{"compound": "NH2/NH-terminated β-Si3N4(10-10) (4.5 NH2 nm⁻², 4.5 NH nm⁻²)", "system": "band of the antisymmetric N-H stretch of hydrogen-bonded NH2 bonded to Si (one mode per cell) at the reacting site after the step N-H* + HfCl4 → N-HfCl3* + HCl, cell area 1.3 nm²", "method": "DFT (PBEsol)", "remark": "not checked against measurements; the product may have lower forms; rough, from few k-points", "infrared intensity (per cell, summed over both in-plane directions) [km/mol]": 77}
{"compound": "OH-terminated α-Al2O3(0001) with 15.3 bridging OH nm⁻²", "system": "band of the Al-O stretch of OH bonded to two Al (mixed with the bend of OH bonded to two Al; the lower in wavenumber of 2 such; one mode per cell) at the reacting site after the step O-H* + Hf(MeCp)2Me(OMe) → O-Hf(MeCp)2(OMe)* + CH4, cell area 1.4 nm²", "method": "rev-vdW-DF2", "remark": "not checked against measurements; the product may have lower forms; less sure, as it couples to atoms that were held", "infrared intensity (per cell, field normal to the surface) [km/mol]": 8.4}
{"compound": "a-SiO2 surface at a coverage of 4.1 OH/nm²", "system": "band of the rock of CH3 bonded to C (mixed with the N-C stretch of CH2 bonded to C and N; C-C stretch of CH3 bonded to C; the 2nd highest in wavenumber of 3 such; one mode per cell) at the reacting site before the step O-H* + O-Hf(NEtMe)3* → (O)2Hf(NEtMe)2* + HNEtMe (earlier: Hf(NEtMe)4 binds at O-H and loses NEtMe as HNEtMe), cell area 1.5 nm²", "method": "r²SCAN+rVV10", "remark": "not checked against measurements; one small patch, and a learned potential made the glass", "infrared intensity (per cell, field normal to the surface) [km/mol]": 0.5}
{"compound": "OH/H-terminated Si(100)-(2×1) (one of each per dimer, all OH on the same side of the dimer row)", "system": "band of the symmetric Mo-O stretch of O bonded to Mo (one mode per cell) at the reacting site after the step O-H* + MoO2Cl2 → O-MoO2Cl* + HCl, cell area 1.2 nm²", "method": "DFT (PBEsol)", "remark": "not checked against measurements; the product may have lower forms", "infrared intensity (per cell, field normal to the surface) [km/mol]": 0.5}